Ti2Fe2CoRhGa2 (space group #115) / r2SCAN / bulk modulus B0 190 GPa
ZrSe (space group #194) / r2SCAN / bulk modulus B0 125 GPa